First-principles data

| crystal | space group | case | method | result | observed |
|---|---|---|---|---|---|
| Sc5B4N3 | P-3m1 | - | PBE | formation energy -1.4 eV per atom | - |
| UPdAs | #194 | - | r2SCAN | formation energy -0.9 eV per atom | - |
| KHfS2 | #166 | spin polarization neglected | r2SCAN | density 5.33 g/cm³; cohesive energy 4.97 eV/atom; states at Fermi level 0.35 per eV per atom | - |
| RbMgSb | #129 | - | PBE | volume 35 Å³ per atom | - |
| MnCoB2 | Pmc21 | - | r2SCAN | density 7.01 g/cm³; cohesive energy 5.40 eV/atom; states at Fermi level 0.393 per eV per atom | - |
| CrS | C2/c | - | r2SCAN | formation energy -0.9 eV per atom | formation enthalpy -155.65 kJ/mol (monoclinic, 298 K) |
| K5BiO5 | C2/m | - | r2SCAN | formation energy -1.3 eV per atom | - |
| GdNi2Si2 | #139 | - | r2SCAN | shear modulus 76 GPa; Young's modulus 194 GPa | - |
| Sr2VH2O2 | #139 | - | r2SCAN | density 4.21 g/cm³; energy above competing phases 114 meV/atom; cohesive energy 4.40 eV/atom; states at Fermi level 0.26 per eV per atom | - |
| MgAu3 | #139 | - | PBE | density 14.38 g/cm³; cohesive energy 3.07 eV/atom; states at Fermi level 0.26 per eV per atom | - |
| NiMnF6 | R-3 | - | r²SCAN+U | density 4.12 g/cm³ | - |
| ZnCoGe2O6 | #15 | - | r²SCAN+U | theoretical band gap 2.2 eV | - |
| Ir2SbAsTe2 | Pc | - | r2SCAN | theoretical band gap 0.8 eV | - |
| Cs2ThUO6 | Fm-3m | - | r2SCAN | formation energy -3.1 eV per atom | - |
| Ca3Fe3O8 | #8 | - | r²SCAN+U | net magnetic moment 0.3 μB per atom | - |
| Ta3WTe2 | #51 | - | r²SCAN+rVV10 | volume 21 Å³ per atom | - |